DFT results

AgCuAl [I4mm] by PBE => density of states within about 0.2 eV of the Fermi level 0.228 states/eV per atom, mean Fermi velocity 11.07 10⁵ m/s
Mg4CePtAg2 [R-3m] by PBEsol => spin polarisation near the Fermi level 63.29 %, largest spin moment on one atom 0.781 μB
ZrSi2O6 [C222], biaxial ε∥ = -4.5%, (100) plane by PBEsol => volume 16 Å³ per atom
gamma′-Fe4N by PBE => density of states within about 0.2 eV of the Fermi level 0.893 states/eV per atom, spin polarisation near the Fermi level -59.57 %, largest spin moment on one atom 3.022 μB; vs measured: ordered moment 2.01 μB (E2_1 cubic, for Fe, 3c site)
γ-Nb4N3 [I4/mmm], -2.4% biaxial strain in the (001) plane, other dimensions held by PBE => density of states within about 0.2 eV of the Fermi level 0.360 states/eV per atom
LiCrO2 [C2/m] by PBE (remark: doubtful) => electron effective mass 1.80 electron masses
Ag3CuCl4 [R-3m] by PET-OMAD-S (machine-learned potential) => volume 19 Å³ per atom
TeSnO4 [Cmmm] by PBE0 => calculated smallest direct gap 3.420 eV
CdHgSe2 [P-4m2] by PBE => bulk modulus 44 GPa
AuIn2Sn2 [C2/m], [001]–[010] shear strain: +1.5% by PBE => mean distance to the nearest neighbour 2.995 Å, shortest distance from Au to its first shell of neighbours 2.957 Å, longest distance from Au to its first shell of neighbours 3.367 Å
cubic GaP by PBE => Poisson's ratio (Hill average) 0.228, Vickers hardness (empirical estimate) 7.665 GPa, longitudinal speed of sound in a polycrystal 6.007 km/s, transverse speed of sound in a polycrystal 3.564 km/s, elastic Debye temperature 426.5 K; vs measured: Poisson's ratio 0.31 (single crystal), Knoop hardness 9 GPa, longitudinal speed of sound 6.32 km/s (298 K), transverse speed of sound 3.75 km/s, Debye temperature 460 K (zincblende, 300 K)
ZnSnO3 [Pnma] by HSE06 => calculated band gap 3.1 eV; vs measured: ZnSnO3 (phase not stated): band gap 3.5 eV (1e+20 carriers per cm³)